[DFT (r2SCAN)] orthorhombic Co2VHfSi2 [Pmn2_1]: mean interatomic distance between vanadium and its 16 nearest neighbouring atoms = 2.872 Å